{"formula": "C2 Ge8 Si1 Sn1", "sg": "Cm", "xc": "PET-OMat-S (machine-learned potential)", "bulk modulus [GPa]": 71}
{"formula": "wurtzite SiGe", "sg": "P63mc", "xc": "PET-OMAD-S (machine-learned potential)", "bulk modulus [GPa]": 77}
{"formula": "Cs1 F6 K1 Pd1", "sg": "F-43m", "xc": "PBEsol", "bulk modulus [GPa]": 17}
{"formula": "Al3 As1 In1 Sb3", "sg": "R3m", "xc": "PET-OMat-S (machine-learned potential)", "bulk modulus [GPa]": 49}
{"formula": "Co1 Fe2 Ni2", "sg": "Cm", "xc": "MACE-MPA-0 (machine-learned potential)", "bulk modulus [GPa]": 170}
{"formula": "Mo1 S1 Se4 Te3 W3", "sg": "Pm", "xc": "PET-OMat-S+D3(BJ) (machine-learned potential)", "bulk modulus [GPa]": 54}
{"formula": "P2 Ta1 V1", "sg": "Imm2", "xc": "MACE-MPA-0 (machine-learned potential)", "bulk modulus [GPa]": 202}
{"formula": "In1 N5 Sc4", "sg": "R-3m", "xc": "PET-OMat-S (machine-learned potential)", "bulk modulus [GPa]": 187}
{"formula": "Co4Pt3Pd", "sg": "Pmmm", "xc": "EAM (force field)", "bulk modulus [GPa]": 229}
{"formula": "Br5 Cd3 Cl1", "sg": "Cm", "xc": "PBE+D3(BJ)", "bulk modulus [GPa]": 19}
{"formula": "As1 Ga3 In3 P4 Sb1", "sg": "Pm", "xc": "PET-OMat-S (machine-learned potential)", "bulk modulus [GPa]": 58}
{"formula": "Ge2 O6 Ti1", "sg": "C2", "xc": "SevenNet-l3i5+D3(BJ) (machine-learned potential)", "bulk modulus [GPa]": 22}